Relaxed structures from a DFT study of interstitial F at the coincidence interface of tetragonal MoSi2(110) with TiN(001)

They can include metastable forms and reference structures, such as a clean host or a free molecule. Learned potentials proposed many of the starting structures, and made any amorphous part.

A periodic cell (FMo36N48Si72Ti48), relaxed in r2SCAN with the first 42 atoms held:
205
Lattice="9.0347 0 0 -2.2909 11.755 0 0 0 22.8702" pbc="T T T"
N 0.234 2.967 19.016
N 0.354 5.9 19.038
N 3.402 5.889 19.049
N 6.381 5.885 19.012
N 0.542 8.801 19.038
N 3.549 8.817 19.012
N 6.528 8.812 19.049
N 0.661 11.735 19.016
Ti 1.741 4.432 19.087
Ti 7.868 4.49 19.138
Ti 1.939 7.335 19.089
Ti -1.043 7.367 19.089
Ti 2.062 10.212 19.138
Ti -0.845 10.27 19.087
N 3.169 2.986 19.243
N 6.285 2.974 19.232
Ti 4.832 4.366 19.161
Ti 5.098 10.336 19.161
N -2.274 11.716 19.243
N 3.646 11.728 19.232
Ti 4.453 1.367 19.298
Ti 7.768 1.58 19.298
Ti 4.965 7.351 19.362
Ti 1.593 1.473 19.489
Mo 2.753 3.388 21.63
Mo -1.858 11.313 21.63
Si 2.808 0.728 21.701
Si 0.378 2.219 21.701
Mo 7.155 3.436 21.716
Si 0.463 4.779 21.66
Si 2.681 6.054 21.713
Si 7.207 6.079 21.724
Si 2.723 8.623 21.724
Si 7.25 8.648 21.713
Si 0.433 9.923 21.66
Mo 2.775 11.266 21.716
Si 7.232 0.849 21.844
Si 4.989 2.098 21.844
Si 4.942 4.861 21.774
Si 4.988 9.841 21.774
Mo 0.448 7.351 21.876
Mo 4.965 7.351 21.97
Si 6.133 0.134 1.113
Si 1.609 0.153 1.056
Mo 3.866 1.448 1.085
Mo 8.41 1.478 1.083
Si 1.632 2.775 1.055
Si 6.143 2.794 1.114
Si -0.663 4.088 1.065
Si 3.843 4.063 1.065
Mo 1.605 5.353 1.115
Mo 6.131 5.355 1.145
Si -0.648 6.689 1.115
Si 1.6 7.993 1.11
Mo -0.652 9.331 1.116
Mo 3.858 9.33 1.148
Si 1.616 10.596 1.064
Si 6.142 10.618 1.066
Si 3.846 6.69 1.163
Si 6.141 7.993 1.154
Mo 2.768 3.405 3.345
Si 0.491 9.946 3.342
Mo -1.767 11.262 3.347
Si 2.783 0.804 3.358
Si 7.309 0.813 3.356
Si 0.509 2.107 3.351
Si 5.017 2.098 3.355
Mo 7.293 3.405 3.352
Si 0.518 4.724 3.354
Si 5.028 4.725 3.36
Si 2.746 6.015 3.372
Si 7.269 6.023 3.368
Mo 0.503 7.333 3.37
Mo 5.019 7.333 3.381
Si 2.771 8.645 3.375
Si 7.292 8.651 3.37
Si 5.009 9.941 3.357
Mo 2.745 11.263 3.352
Si 1.668 0.14 5.61
Si 6.184 0.136 5.6
Mo 3.924 1.447 5.602
Mo 8.451 1.443 5.6
Si 1.674 2.752 5.597
Si 6.186 2.762 5.596
Si 3.908 4.047 5.614
Si -0.606 4.055 5.596
Mo 1.668 5.357 5.623
Mo 6.179 5.358 5.606
Si -0.582 6.678 5.615
Si 3.928 6.676 5.632
Si 1.656 7.975 5.626
Si 6.156 7.97 5.635
Mo -0.597 9.298 5.603
Mo 3.91 9.296 5.614
Si 1.663 10.597 5.599
Si 6.179 10.605 5.61
Mo 7.326 3.372 7.814
Mo 5.109 7.339 7.843
Si -1.66 8.67 7.803
Mo 2.791 11.266 7.842
Si 2.831 0.786 7.904
Si 7.359 0.807 7.853
Si 0.531 2.1 7.876
Si 5.051 2.077 7.852
Mo 2.805 3.346 7.857
Si 0.563 4.701 7.874
Si 5.056 4.759 7.866
Si 2.794 5.991 7.936
Si 7.348 5.999 7.857
Mo 0.572 7.314 7.854
Si 2.864 8.591 7.904
Si 0.565 9.936 7.856
Si 5.07 9.921 7.878
Mo -1.721 11.278 7.887
Si 6.527 7.922 9.916
Si 6.256 0.091 9.986
Si 6.211 2.797 9.988
Si 3.992 3.955 10.006
Si -0.599 4.076 10.025
Mo 6.238 5.331 9.989
Mo -0.505 9.319 10.017
Si 1.689 2.673 10.118
Mo 1.639 5.198 10.108
Si 1.65 8.145 10.095
Mo 3.954 9.327 10.052
Si 1.734 10.591 10.114
Si 1.641 0.177 10.17
Mo 4.014 1.411 10.22
Mo 8.39 1.492 10.152
Si -0.441 6.66 10.187
Si 6.226 10.621 10.16
Si 4.724 7.143 10.971
F 3.265 6.215 11.077
Ti 6.499 8.98 12.319
Ti 0.593 11.677 12.468
N 4.502 1.442 12.598
N 7.618 1.509 12.618
Ti 3.086 2.924 12.607
Ti 3.549 11.669 12.592
Ti 9.019 0.037 12.729
Ti 0.196 2.982 12.653
Ti 6.242 3.043 12.669
N 1.717 4.465 12.726
N 1.563 1.468 12.847
N 7.773 4.436 12.806
Ti 6.416 5.98 12.751
N 4.849 7.305 12.782
N -1.161 7.384 12.832
Ti 0.417 8.777 12.786
Ti 3.396 8.783 12.811
N 2.035 10.261 12.808
N 4.685 4.382 12.859
Ti 0.303 5.892 12.851
N 1.875 7.347 12.905
N -0.976 10.264 12.86
N 5.089 10.326 12.866
Ti 3.226 5.782 13.025
N 5.976 0.019 14.844
Ti 1.586 1.458 14.826
Ti 4.574 1.484 14.826
Ti 7.557 1.466 14.834
N 0.142 2.925 14.829
N 6.172 2.929 14.841
N 2.96 0.004 14.85
N 8.99 0.022 14.868
N 3.147 2.922 14.861
Ti 1.731 4.372 14.933
Ti 4.765 4.366 14.897
Ti 7.734 4.397 14.881
N 0.303 5.875 14.877
N 6.335 5.872 14.855
Ti -1.133 7.372 14.919
Ti 4.968 7.393 14.871
N 0.483 8.832 14.866
N 3.498 8.832 14.869
N 6.496 8.835 14.88
Ti -0.962 10.265 14.894
Ti 2.099 10.336 14.88
Ti 5.09 10.3 14.854
N 3.335 5.869 14.961
Ti 1.879 7.366 14.95
Ti 9.006 0.022 17.021
Ti 3.003 0.05 17.02
N 1.573 1.47 17.02
Ti 0.157 2.906 17.005
Ti 3.162 2.91 17.044
Ti 6.189 2.912 17.029
N 1.762 4.401 17.031
N 7.785 4.4 17.032
Ti 0.338 5.872 16.97
Ti 3.397 5.895 17.001
Ti 6.359 5.906 17
N 1.933 7.348 17.038
N -1.087 7.361 17.021
N 4.951 7.354 17.016
Ti 0.499 8.827 16.976
Ti 3.552 8.822 16.996
Ti 6.489 8.811 17.042
N -0.915 10.3 17.031
N 2.103 10.302 17.032
Ti 5.989 0.027 17.06
N 4.583 1.476 17.053
N 7.598 1.471 17.061
N 4.776 4.388 17.062
N 5.118 10.312 17.054

A periodic cell (FMo36N48Si72Ti48), relaxed in r2SCAN with the first 42 atoms held:
205
Lattice="9.0347 0 0 -2.2909 11.755 0 0 0 22.8702" pbc="T T T"
N 0.234 2.967 19.016
N 0.354 5.9 19.038
N 3.402 5.889 19.049
N 6.381 5.885 19.012
N 0.542 8.801 19.038
N 3.549 8.817 19.012
N 6.528 8.812 19.049
N 0.661 11.735 19.016
Ti 1.741 4.432 19.087
Ti 7.868 4.49 19.138
Ti 1.939 7.335 19.089
Ti -1.043 7.367 19.089
Ti 2.062 10.212 19.138
Ti -0.845 10.27 19.087
N 3.169 2.986 19.243
N 6.285 2.974 19.232
Ti 4.832 4.366 19.161
Ti 5.098 10.336 19.161
N -2.274 11.716 19.243
N 3.646 11.728 19.232
Ti 4.453 1.367 19.298
Ti 7.768 1.58 19.298
Ti 4.965 7.351 19.362
Ti 1.593 1.473 19.489
Mo 2.753 3.388 21.63
Mo -1.858 11.313 21.63
Si 2.808 0.728 21.701
Si 0.378 2.219 21.701
Mo 7.155 3.436 21.716
Si 0.463 4.779 21.66
Si 2.681 6.054 21.713
Si 7.207 6.079 21.724
Si 2.723 8.623 21.724
Si 7.25 8.648 21.713
Si 0.433 9.923 21.66
Mo 2.775 11.266 21.716
Si 7.232 0.849 21.844
Si 4.989 2.098 21.844
Si 4.942 4.861 21.774
Si 4.988 9.841 21.774
Mo 0.448 7.351 21.876
Mo 4.965 7.351 21.97
Si 1.583 0.147 1.052
Si 6.107 0.127 1.109
Mo 3.841 1.442 1.081
Mo 8.385 1.472 1.081
Si 1.607 2.768 1.052
Si 6.118 2.788 1.111
Si -0.689 4.082 1.063
Si 3.818 4.058 1.062
Mo 1.579 5.345 1.111
Mo 6.103 5.347 1.142
Si -0.674 6.683 1.109
Si 1.572 7.986 1.11
Mo -0.681 9.324 1.113
Mo 3.828 9.323 1.143
Si 1.586 10.589 1.064
Si 6.116 10.613 1.063
Si 3.819 6.683 1.154
Si 6.114 7.986 1.157
Si 7.259 0.801 3.347
Si 0.463 2.097 3.344
Si 4.966 2.085 3.349
Mo 2.72 3.392 3.338
Mo 7.245 3.391 3.345
Si 0.468 4.712 3.348
Si 0.433 9.93 3.348
Mo -1.819 11.249 3.341
Mo 2.691 11.249 3.345
Si 2.732 0.79 3.35
Si 4.979 4.713 3.351
Si 2.694 6.002 3.367
Si 7.219 6.01 3.364
Mo 0.449 7.321 3.363
Mo 4.967 7.32 3.376
Si 2.716 8.629 3.361
Si 7.241 8.637 3.366
Si 4.957 9.927 3.351
Si 1.592 0.119 5.608
Si 6.107 0.113 5.58
Mo 3.848 1.431 5.592
Mo 8.384 1.429 5.588
Si 1.605 2.739 5.596
Si 6.116 2.748 5.584
Si -0.672 4.044 5.591
Si 3.829 4.029 5.601
Mo 1.586 5.341 5.609
Mo 6.108 5.338 5.595
Si -0.664 6.657 5.616
Si 3.849 6.654 5.625
Si 1.563 7.947 5.612
Si 6.088 7.95 5.623
Mo -0.684 9.269 5.612
Mo 3.833 9.27 5.597
Si 1.577 10.572 5.585
Si 6.11 10.583 5.595
Si 7.276 0.829 7.787
Si 4.968 2.047 7.845
Mo 7.26 3.372 7.81
Si 4.974 4.698 7.826
Mo 4.977 7.271 7.838
Si 2.694 8.571 7.834
Si 4.99 9.858 7.81
Mo 2.694 11.223 7.796
Si 2.743 0.755 7.884
Si 0.455 2.076 7.883
Mo 2.703 3.369 7.861
Si 0.482 4.687 7.886
Si 2.694 5.969 7.934
Si 7.234 5.997 7.868
Mo 0.454 7.272 7.862
Si 7.246 8.599 7.914
Si 0.428 9.897 7.871
Mo -1.818 11.235 7.873
Si 4.111 11.556 9.77
Mo 3.827 9.166 9.913
Mo 3.83 1.427 10.043
Si 6.088 2.852 9.955
Si 3.862 4.004 10.044
Mo 6.111 5.332 9.976
Si 1.619 10.445 10.046
Mo 8.315 1.468 10.12
Si 1.643 2.628 10.131
Si -0.73 4.075 10.066
Mo -0.644 9.264 10.082
Si 1.553 0.143 10.155
Mo 1.588 5.232 10.21
Si 3.85 6.644 10.176
Si -0.652 6.651 10.185
Si 1.562 7.897 10.193
Si 6.105 7.883 10.19
Si 6.165 10.486 10.171
F 5.624 0.484 11.102
Ti 0.269 3.015 12.463
Ti 3.542 8.841 12.522
Ti 0.654 11.727 12.456
Ti 3.167 2.923 12.587
Ti 6.418 6.005 12.629
Ti 0.049 0.042 12.669
N 7.662 1.508 12.671
Ti 6.317 3.056 12.71
N 1.795 4.512 12.67
Ti 3.378 5.881 12.75
Ti 6.553 8.9 12.723
N 1.618 1.495 12.839
N 4.774 4.4 12.814
N 7.838 4.463 12.814
Ti 0.329 5.917 12.804
N -1.07 7.383 12.826
N 1.996 7.419 12.825
Ti 0.553 8.84 12.829
N -0.865 10.277 12.818
N 4.563 1.492 12.922
N 4.959 7.396 12.887
N 2.142 10.333 12.889
N 5.114 10.35 12.866
Ti 5.986 0.008 13.002
Ti 1.606 1.494 14.827
N 0.202 2.969 14.831
N 0.373 5.908 14.845
N 3.375 5.89 14.845
N 6.38 5.896 14.841
Ti 4.957 7.379 14.84
N 0 0.032 14.87
N 2.998 0.028 14.893
Ti 4.558 1.519 14.908
Ti 7.682 1.539 14.89
N 3.187 2.974 14.884
N 6.215 2.957 14.874
Ti 1.768 4.399 14.892
Ti 4.825 4.437 14.865
Ti 7.789 4.417 14.859
Ti -1.082 7.364 14.891
Ti 2.005 7.404 14.891
N 0.531 8.835 14.864
N 3.559 8.857 14.892
N 6.565 8.853 14.862
Ti -0.861 10.342 14.909
Ti 2.124 10.306 14.912
Ti 5.13 10.287 14.929
N 6.025 0.05 14.976
Ti 0.01 0.04 17.036
Ti 6.013 0.045 17.038
Ti 3.01 0.061 17.044
N 1.595 1.489 17.033
Ti 0.18 2.92 17.019
Ti 6.22 2.946 17.046
N 1.787 4.422 17
N 7.809 4.419 17.022
Ti 0.36 5.881 16.958
Ti 3.419 5.908 17.005
Ti 6.369 5.899 17.02
N -1.062 7.366 17.014
N 1.959 7.351 17.013
N 4.968 7.358 17.017
Ti 0.536 8.835 16.964
Ti 3.565 8.815 17.037
Ti 6.512 8.808 17.02
N -0.89 10.305 17.026
N 4.601 1.497 17.118
N 7.626 1.485 17.088
Ti 3.185 2.937 17.059
N 4.793 4.406 17.052
N 2.125 10.307 17.053
N 5.144 10.321 17.076

A slab (FMo36N48Si72Ti48), relaxed in r2SCAN with the first 42 atoms held:
205
Lattice="9.0347 0 0 -2.2909 11.755 0 0 0 33.37" pbc="T T F"
N 0.235 2.967 12.846
N 6.382 5.885 12.843
N 3.549 8.816 12.843
N 0.661 11.734 12.846
Ti 1.741 4.432 12.917
N 0.354 5.9 12.868
N 3.402 5.889 12.88
Ti 1.939 7.334 12.92
Ti -1.043 7.367 12.92
N 0.542 8.801 12.868
N 6.528 8.812 12.88
Ti -0.845 10.269 12.917
Ti 4.832 4.366 12.992
Ti 7.868 4.489 12.969
Ti 2.062 10.212 12.969
Ti 5.098 10.335 12.992
Ti 4.453 1.366 13.128
Ti 7.769 1.58 13.128
N 3.169 2.985 13.073
N 6.285 2.974 13.062
N -2.274 11.716 13.073
N 3.646 11.727 13.062
Ti 4.965 7.35 13.192
Ti 1.593 1.473 13.319
Si 2.808 0.728 15.532
Si 0.379 2.218 15.532
Mo 2.753 3.388 15.46
Mo 7.155 3.435 15.546
Si 0.463 4.778 15.491
Si 2.681 6.053 15.543
Si 7.25 8.648 15.543
Si 0.433 9.923 15.491
Mo -1.858 11.313 15.46
Mo 2.775 11.266 15.546
Si 4.943 4.86 15.604
Si 7.207 6.079 15.554
Si 2.724 8.622 15.554
Si 4.988 9.841 15.604
Si 7.232 0.849 15.675
Si 4.99 2.097 15.675
Mo 0.448 7.35 15.706
Mo 4.965 7.35 15.801
F 6.196 2.917 4.547
Ti 6.198 2.934 6.357
N 1.591 1.47 6.532
N 1.778 4.409 6.543
N -1.058 7.348 6.532
N 4.966 7.349 6.5
N 1.953 7.35 6.531
N -0.88 10.292 6.543
N 2.134 10.295 6.536
N 4.604 1.469 6.585
N 7.616 1.468 6.612
N 4.785 4.409 6.596
N 7.799 4.409 6.554
N 5.143 10.295 6.551
Ti 0.001 0 6.737
Ti 3.004 0.006 6.716
Ti 6.025 0.014 6.737
Ti 0.17 2.931 6.714
Ti 3.196 2.938 6.73
Ti 0.366 5.878 6.691
Ti 3.374 5.885 6.7
Ti 6.376 5.868 6.692
Ti 0.538 8.828 6.692
Ti 3.555 8.829 6.692
Ti 6.551 8.816 6.696
N 3.011 0.009 8.702
N 6.019 0.007 8.738
N 9.029 0.013 8.73
Ti 1.591 1.467 8.709
N 0.179 2.941 8.7
N 3.188 2.935 8.727
N 6.202 2.938 8.713
Ti 1.787 4.418 8.729
Ti 4.808 4.386 8.742
Ti 7.761 4.375 8.714
N 0.352 5.871 8.665
N 3.382 5.874 8.684
N 6.379 5.876 8.678
Ti 1.953 7.348 8.715
Ti 4.959 7.345 8.671
Ti -1.054 7.354 8.713
N 0.538 8.823 8.667
N 3.553 8.825 8.681
N 6.552 8.817 8.685
Ti -0.892 10.282 8.736
Ti 2.136 10.298 8.714
Ti 5.149 10.297 8.748
Ti 4.643 1.502 8.759
Ti 7.591 1.487 8.759
Ti 0.012 0.031 10.847
Ti 3.003 0.034 10.816
Ti 0.184 2.915 10.809
Ti 3.179 2.915 10.833
Ti 0.353 5.874 10.781
Ti 3.422 5.909 10.821
Ti 6.372 5.888 10.81
N 1.954 7.343 10.837
N 4.965 7.349 10.835
N -1.06 7.356 10.836
Ti 0.542 8.829 10.778
Ti 3.559 8.811 10.813
Ti 6.506 8.79 10.82
Ti 5.997 0.012 10.87
N 1.593 1.473 10.877
N 4.609 1.482 10.936
N 7.615 1.468 10.938
Ti 6.225 2.935 10.929
N 1.788 4.414 10.851
N 4.793 4.393 10.886
N 7.797 4.406 10.863
N -0.891 10.287 10.853
N 2.129 10.292 10.863
N 5.141 10.307 10.89
Si 6.106 0.144 17.829
Si 1.582 0.163 17.77
Mo 3.84 1.459 17.797
Mo 8.382 1.487 17.797
Si 1.605 2.782 17.77
Si 6.115 2.801 17.83
Si -0.691 4.095 17.779
Si 3.816 4.073 17.779
Mo 1.577 5.361 17.829
Si -0.675 6.699 17.824
Si 1.572 8.002 17.824
Mo -0.681 9.339 17.828
Si 1.587 10.605 17.779
Si 6.115 10.627 17.779
Mo 6.102 5.362 17.86
Si 3.818 6.699 17.87
Si 6.112 8.001 17.87
Mo 3.829 9.338 17.86
Si 2.73 0.821 20.084
Si 7.255 0.829 20.085
Si 0.457 2.125 20.084
Si 4.967 2.116 20.085
Mo 2.717 3.421 20.071
Mo 7.239 3.423 20.08
Si 0.461 4.739 20.078
Si 4.976 4.741 20.083
Si 2.692 6.032 20.094
Si 7.217 6.039 20.095
Mo 0.448 7.35 20.09
Mo 4.965 7.35 20.102
Si 2.713 8.661 20.094
Si 7.238 8.668 20.094
Si 0.434 9.962 20.078
Si 4.955 9.96 20.083
Mo -1.821 11.279 20.071
Mo 2.692 11.278 20.08
Si 1.589 0.163 22.345
Si 6.107 0.163 22.346
Mo 3.851 1.473 22.34
Mo 8.37 1.473 22.34
Si 1.597 2.783 22.345
Si 6.114 2.783 22.346
Si -0.682 4.08 22.348
Si 3.834 4.078 22.346
Mo 1.58 5.389 22.342
Mo 6.098 5.388 22.344
Mo -0.685 9.312 22.342
Mo 3.832 9.312 22.344
Si 1.577 10.621 22.348
Si 6.096 10.623 22.346
Si -0.672 6.701 22.353
Si 3.844 6.7 22.355
Si 1.567 8 22.353
Si 6.086 8.001 22.355
Si 2.74 0.829 24.63
Si 7.258 0.829 24.63
Si 0.445 2.117 24.63
Si 4.962 2.117 24.63
Mo 2.716 3.432 24.587
Mo 7.234 3.432 24.588
Si 0.47 4.747 24.632
Si 4.987 4.747 24.631
Si 2.692 6.034 24.633
Si 7.21 6.035 24.632
Mo 0.447 7.351 24.59
Mo 4.965 7.351 24.591
Si 2.719 8.666 24.632
Si 7.237 8.667 24.633
Si 0.424 9.954 24.633
Si 4.942 9.955 24.631
Mo -1.821 11.269 24.587
Mo 2.696 11.269 24.588
Mo 3.852 1.473 26.78
Mo 8.369 1.473 26.78
Mo 1.582 5.391 26.783
Mo 6.099 5.391 26.782
Mo -0.687 9.31 26.783
Mo 3.83 9.311 26.782
Si 1.565 0.157 26.865
Si 6.083 0.157 26.865
Si 1.621 2.789 26.865
Si 6.138 2.789 26.866
Si -0.705 4.074 26.867
Si 3.812 4.074 26.866
Si -0.649 6.708 26.867
Si 3.868 6.708 26.868
Si 1.544 7.993 26.867
Si 6.061 7.993 26.868
Si 1.6 10.627 26.866
Si 6.117 10.627 26.866

A slab (FMo36N48Si72Ti48), relaxed in r2SCAN with the first 42 atoms held:
205
Lattice="9.0347 0 0 -2.2909 11.755 0 0 0 33.37" pbc="T T F"
N 0.235 2.967 12.846
N 6.382 5.885 12.843
N 3.549 8.816 12.843
N 0.661 11.734 12.846
Ti 1.741 4.432 12.917
N 0.354 5.9 12.868
N 3.402 5.889 12.88
Ti 1.939 7.334 12.92
Ti -1.043 7.367 12.92
N 0.542 8.801 12.868
N 6.528 8.812 12.88
Ti -0.845 10.269 12.917
Ti 4.832 4.366 12.992
Ti 7.868 4.489 12.969
Ti 2.062 10.212 12.969
Ti 5.098 10.335 12.992
Ti 4.453 1.366 13.128
Ti 7.769 1.58 13.128
N 3.169 2.985 13.073
N 6.285 2.974 13.062
N -2.274 11.716 13.073
N 3.646 11.727 13.062
Ti 4.965 7.35 13.192
Ti 1.593 1.473 13.319
Si 2.808 0.728 15.532
Si 0.379 2.218 15.532
Mo 2.753 3.388 15.46
Mo 7.155 3.435 15.546
Si 0.463 4.778 15.491
Si 2.681 6.053 15.543
Si 7.25 8.648 15.543
Si 0.433 9.923 15.491
Mo -1.858 11.313 15.46
Mo 2.775 11.266 15.546
Si 4.943 4.86 15.604
Si 7.207 6.079 15.554
Si 2.724 8.622 15.554
Si 4.988 9.841 15.604
Si 7.232 0.849 15.675
Si 4.99 2.097 15.675
Mo 0.448 7.35 15.706
Mo 4.965 7.35 15.801
N 1.593 1.473 6.526
N 1.776 4.408 6.537
N 4.787 4.405 6.546
N 7.795 4.406 6.53
N -1.059 7.349 6.526
N 1.954 7.352 6.527
N 4.965 7.35 6.495
N -0.881 10.293 6.538
N 2.134 10.295 6.53
N 5.143 10.296 6.546
N 4.609 1.474 6.563
N 7.612 1.472 6.563
Ti 3.01 0.012 6.715
Ti 6.023 0.009 6.737
Ti 9.03 0.007 6.733
Ti 0.176 2.934 6.715
Ti 3.191 2.939 6.733
Ti 6.197 2.937 6.737
Ti 0.357 5.873 6.688
Ti 3.375 5.879 6.695
Ti 6.377 5.875 6.691
Ti 0.538 8.828 6.689
Ti 3.553 8.826 6.691
Ti 6.554 8.822 6.695
N -0.002 0.009 8.731
N 3.007 0.005 8.704
N 6.019 0.007 8.74
Ti 1.593 1.473 8.709
N 0.179 2.941 8.704
N 3.188 2.937 8.731
N 6.202 2.939 8.74
Ti 1.783 4.413 8.734
Ti 4.787 4.408 8.745
Ti 7.793 4.406 8.713
N 0.357 5.878 8.665
N 3.376 5.88 8.685
N 6.378 5.879 8.68
Ti 1.952 7.343 8.713
Ti -1.057 7.357 8.713
Ti 4.965 7.351 8.668
N 0.538 8.823 8.665
N 3.551 8.822 8.68
N 6.554 8.822 8.685
Ti -0.889 10.287 8.734
Ti 2.138 10.296 8.713
Ti 5.143 10.293 8.745
Ti 4.611 1.475 8.762
Ti 7.609 1.471 8.762
Ti 0.01 0.03 10.844
Ti 3.002 0.033 10.815
Ti 0.184 2.913 10.815
Ti 3.177 2.916 10.844
Ti 0.353 5.874 10.782
Ti 3.423 5.909 10.82
Ti 6.372 5.891 10.813
N 1.954 7.344 10.835
N -1.059 7.357 10.835
N 4.965 7.35 10.835
Ti 0.542 8.827 10.782
Ti 3.558 8.81 10.813
Ti 6.507 8.791 10.82
Ti 5.998 0.01 10.877
N 1.593 1.473 10.877
N 4.605 1.479 10.937
N 7.616 1.467 10.937
Ti 6.223 2.936 10.877
N 1.788 4.414 10.852
N 4.79 4.394 10.889
N 7.801 4.409 10.863
N -0.892 10.287 10.852
N 2.129 10.291 10.863
N 5.14 10.307 10.889
Si 6.106 0.144 17.829
Si 1.581 0.164 17.769
Mo 3.84 1.459 17.799
Mo 8.382 1.486 17.798
Si 1.605 2.783 17.769
Si 6.115 2.802 17.829
Si -0.693 4.096 17.779
Si 3.815 4.073 17.778
Mo 1.576 5.361 17.83
Si -0.676 6.699 17.823
Si 1.571 8.002 17.823
Mo -0.681 9.34 17.83
Si 1.588 10.605 17.778
Si 6.114 10.628 17.778
Mo 6.101 5.362 17.862
Si 3.819 6.7 17.87
Si 6.111 8.001 17.87
Mo 3.828 9.339 17.861
Si 2.729 0.821 20.083
Si 7.254 0.83 20.084
Si 0.455 2.125 20.082
Si 4.965 2.116 20.084
Mo 2.716 3.423 20.073
Mo 7.239 3.421 20.081
Si 0.461 4.739 20.076
Si 4.976 4.742 20.084
Si 2.691 6.032 20.092
Si 7.215 6.039 20.096
Mo 0.446 7.349 20.092
Mo 4.963 7.352 20.104
Si 2.713 8.662 20.093
Si 7.238 8.669 20.093
Si 0.433 9.962 20.077
Si 4.953 9.959 20.082
Mo -1.822 11.28 20.074
Mo 2.69 11.279 20.082
Si 1.587 0.164 22.346
Si 6.104 0.162 22.345
Mo 3.848 1.476 22.342
Mo 8.367 1.477 22.346
Si 1.596 2.783 22.341
Si 6.113 2.787 22.343
Si -0.686 4.081 22.345
Si 3.834 4.079 22.348
Mo 1.579 5.389 22.347
Mo 6.097 5.388 22.347
Si 1.565 8 22.348
Mo -0.686 9.31 22.345
Mo 3.832 9.309 22.349
Si 1.576 10.621 22.348
Si 6.095 10.623 22.344
Si -0.675 6.701 22.355
Si 3.845 6.7 22.352
Si 6.084 7.997 22.352
Si 2.74 0.828 24.633
Si 7.258 0.826 24.625
Si 0.448 2.114 24.627
Si 4.961 2.115 24.621
Mo 2.716 3.435 24.593
Mo 7.222 3.452 24.604
Si 0.47 4.746 24.624
Si 4.991 4.75 24.646
Si 2.689 6.035 24.625
Si 7.203 6.031 24.646
Mo 0.443 7.347 24.595
Mo 4.972 7.33 24.606
Si 2.713 8.669 24.628
Si 7.235 8.668 24.623
Si 0.421 9.956 24.635
Si 4.938 9.957 24.627
Mo -1.82 11.267 24.587
Mo 2.692 11.272 24.588
Mo 3.865 1.48 26.776
Mo 8.369 1.474 26.768
Si 6.152 2.735 26.845
Si 3.787 4.056 26.843
Mo 1.58 5.391 26.777
Si -0.628 6.726 26.843
Si 6.043 8.048 26.847
Mo -0.704 9.304 26.778
Mo 3.827 9.308 26.77
Si 1.573 0.146 26.873
Si 6.088 0.147 26.873
Si 1.622 2.782 26.889
Si -0.661 4.029 26.852
Si 3.82 6.753 26.852
Si 1.539 8 26.891
Si 1.589 10.638 26.874
Si 6.108 10.637 26.874
Mo 6.097 5.391 27.003
F 6.096 5.39 28.92
